| compound | symmetry | functional | result |
|---|---|---|---|
| KSb2 | No. 227 | DFT (r2SCAN) | magnetic moment per atom 0.00 μ_B/atom |
| Ba3In2N4 | C2/c | DFT (r2SCAN) | magnetic moment per atom 0.00 μ_B/atom |
| Li6Tl2P | No. 65 | DFT (r2SCAN) | enthalpy of formation -0.45 eV per atom |
| TiRuTe | No. 216 | DFT (r2SCAN) | D_calc 8.08 g/cm3; energy relative to competing phases 41 meV atom⁻¹; E_coh per atom 5.10 eV per atom |